Computed values

| Crystal | Space group | Case | Theory | Remark | Result | experimental value |
|---|---|---|---|---|---|---|
| C2 Hf1 N3 Ti4 | C2/m, No. 12 | neutral N monovacancy (VN) (next to 2 Hf and 4 Ti), 30-atom simulation cell, with respect to the elemental phases | optPBE-vdW | doubtful: it includes the strain energy of another functional's geometry | defect formation energy 3.07 eV | - |
| Al5 Sr1 Zn2 | Immm, No. 71 | (010) surface, 11.0-Å-thick slab | r2SCAN meta-GGA | - | electron work function 4.14 eV | - |
| B4 Ru1 U1 | Cmmm, No. 65 | (010) surface, 9.3-Å-thick slab | DFT (PBEsol) | - | electron work function 3.21 eV | - |
| Te1 Zr2 | C2/m, No. 12 | (100) surface, 15.2-Å-thick slab | r2SCAN+D3(BJ) | - | DOS within ~0.2 eV of EF 0.856 states/eV per atom | - |
| Mo1 N1 | P63/mmc, No. 194 | substitutional Lu on the Mo site (LuMo) (site 1 of 2), 1 out of 16 | OFR2 | - | DOS within ~0.4 eV of EF 0.406 states/eV per atom | - |
| P1 Sb3 Zr5 | P63/mcm, No. 193 | neutral Sb monovacancy (VSb), calculated in a cell of 36 atoms | DFT (PBEsol) | - | DOS within ~0.4 eV of EF 0.573 states/eV per atom | - |
| Cd2 Hg2 Mg1 Te5 | Cm, No. 8 | substitutional Au on the Cd site (AuCd) (site 2 of 2), 1 out of 6 | r2SCAN+D3(BJ)-ATM | - | theoretical widest band gap in the vicinity of the Fermi level 0.581 eV; theoretical occupied-unoccupied gap 0.000 eV | - |
| Cs2 Mg1 Pb1 | Cmcm, No. 63 | neutral Pb monovacancy (VPb), calculated in a cell of 32 atoms | DFT (PBEsol) | - | theoretical widest band gap in the vicinity of the Fermi level 0.240 eV; theoretical occupied-unoccupied gap 0.000 eV | - |
| Mo4 Ta2 Ti1 W2 | C2/m, No. 12 | (100) surface, 6.4-Å-thick slab | r2SCAN meta-GGA | - | mean NN distance 2.613 Å; slab thickness d between the centres of the outermost atoms 5.263 Å; shortest interatomic contact 2.510 Å | - |
| Co3 Fe1 Sc2 | P63/mmc, No. 194 | - | r2SCAN meta-GGA | - | magnetization M 0.94 μB/atom | - |
| Fe11Si5 | Pm-3m | - | OFR2 | doubtful: the average over energy may be far from the value at the Fermi level itself, and can even change the other way | spin polarization near the Fermi level 46.17 % | - |
| Al7 Pd2 Y3 | R-3m, No. 166 | - | BLYP | - | DOS within ~0.4 eV of EF 0.503 states/eV per atom | - |
| Co1 In2 Zr6 | P-62m, No. 189 | substitutional Mg on the In site (MgIn), doped with 16.7% magnesium | HSE06 hybrid DFT | - | DOS within ~0.4 eV of EF 0.796 states/eV per atom | - |
| N6 Y1 Zr5 | C2/m, No. 12 | neutral Zr monovacancy (VZr) (site 3 of 3), calculated in a cell of 36 atoms | HSE06 hybrid DFT | - | DOS within ~0.4 eV of EF 0.201 states/eV per atom | - |
| LiNbO3-type MgTiO3 | R3c | Te substituting for Mg, 1 in 8 | HSE06 hybrid DFT | - | theoretical widest band gap in the vicinity of the Fermi level 2.417 eV; theoretical occupied-unoccupied gap 0.052 eV; total magnetization of the cell 2 Bohr magnetons; highest spin magnetic moment among all atomic sites 0.432 Bohr magnetons | undoped MgTiO3 (R-3): band gap = 3.7 eV (298 K) |
| Ag5 Au6 In1 | - | (001) thin film, film thickness ca. 12 Å, Miller indices {110} referred to the underlying tetragonal lattice | DFT (PBEsol) | doubtful | DOS within ~0.2 eV of EF 0.337 states/eV per atom | - |
| Ca2RuIrSn4 | Amm2 | Sr substituting for Ca (next to 3 Ir and 10 Sn), 1 in 8 | HSE06 hybrid DFT | - | substitution energy E_sub 0.22 eV | - |
| Cr3 Fe1 | R-3m, No. 166 | - | PBEsol+DMFT | - | largest paramagnetic-state d-shell local moment at long times 1.041 Bohr magnetons; maximum equal-time d-shell moment 2.012 Bohr magnetons; m*/m_band 1.878 | - |
| Mo2 O6 W1 | P42/mnm, No. 136 | (001) surface, 8.1-Å-thick slab | DFT (PBEsol) | - | electron work function 3.41 eV | - |
| Mn1 Ti2 V2 | I4/mmm, No. 139 | (110) surface, 4.3-Å-thick slab | r2SCAN meta-GGA | doubtful | surface energy σ 2.08 J m-2 | - |
| Lu2Cu2In | P4/mbm | - | r2SCAN+D3(BJ)-ATM | - | DOS within ~0.2 eV of EF 0.653 states/eV per atom | - |
| In4AlP5 | I-4m2 | - | DFT (PBEsol) | - | ΔEf -0.27 eV per atom | - |
| InGaSe3 | C2/m | neutral Se vacancy (4-fold site), 30-atom cell | HSE06+D3(BJ) | - | theoretical widest band gap in the vicinity of the Fermi level 1.655 eV; theoretical occupied-unoccupied gap 1.655 eV | - |
| Au1 Ga3 Sc2 | P3m1, No. 156 | - | PET-OMAD-S (machine-learned potential) | - | C44 63.18 GPa; ν_VRH 0.259; isotropic aggregate VP 4.621 km s⁻¹; polycrystalline transverse sound velocity 2.636 km s⁻¹; Debye temperature from elastic constants 334.1 K | - |